crystal  symmetry  system  functional  remark  result
monoclinic Sn5SiO12  Cm  -  MACE-MPA-0 (machine-learned potential)  doubtful: the cell and its end members may not have kept one structure  energy of mixing from SiO2 and SnO2 in the Ibam structure 48.27 meV/atom
monoclinic Sc2SSe2  C2/m  -  DFT (PBEsol)  -  lowest optical phonon at the zone centre (negative if imaginary) 98.77 cm⁻¹
trigonal Bi4As2Se3  P-3m1  -1% uniaxial strain along [1-100]  SevenNet-l3i5+D3(BJ) (machine-learned potential)  -  energy relative to the unstrained cell 0.383 meV/atom; uniaxial stress, positive in tension -0.450 GPa
MgAl2O4  Cmcm  +1% uniaxial strain along [001], other dimensions held  evGW0@r2SCAN  -  theoretical band gap 8.49 eV
tetragonal SrAuZnSi2  I-4m2  -  SCAN  -  formation energy -0.51 eV per atom
tetragonal SrAuZn2Sn  I4mm  -  SevenNet-l3i5 (machine-learned potential)  -  bulk modulus 53 GPa
rhombohedral ordered Cd0.6Hg0.4Se  R3m  -1% biaxial strain in the (10-10) plane  Stillinger-Weber (force field)  -  volume 27.5 Å³ per atom
CrPb3SeTe3  R3m  -  DFT (r2SCAN)  -  volume 30.4 Å³ per atom